GFN1-xTB (tight binding) run on tetragonal InGa2P3 [I-4m2, #119] finished: volume per atom = 23.4 A^3/atom
DFT (PBEsol) run on rhombohedral W5Ti3 [R32, #155] finished: lowest zone-center optical phonon frequency (negative if imaginary) = 92.62 cm^-1, phonon-limited basal-plane resistivity at room temperature = 137.6 μΩ cm, e-ph resistivity at room temperature (I ∥ c) = 140.1 μΩ cm, λe-ph = 0.623, mean free path of electrons at room temperature = 1.535 nm